{"formula": "reaction HCOOH* → HCO* + OH* on Ir(111) precovered with 1.9 acac per nm²", "case": "1.61 nm² cell, acac: acetylacetonate", "xc": "optB88-vdW//rev-vdW-DF2", "remark": "the same calculation in rev-vdW-DF2 missed its lab check on clean surfaces' barriers; any barrier to entering the layer is left out", "transition-state energy relative to the gas-phase reactant [eV]": -0.53}
{"formula": "*(CH₃)₃CNH₂ → *CH₃C(CH₂)(CH₃)NH₂ + *H on Mo(110) predosed with chlorine to 8.0 atoms nm⁻²", "case": "surface cell area 1.12 nm²", "xc": "rev-vdW-DF2", "remark": "this method missed its lab check on clean surfaces' barriers; the barrier may be too high, as the path starts above the reactants' lowest state", "transition-state energy relative to the gas-phase reactant [eV]": 0.97, "transition-state destabilization relative to the clean surface, both energies referenced to the gas (positive = less stable) [eV]": 1.68}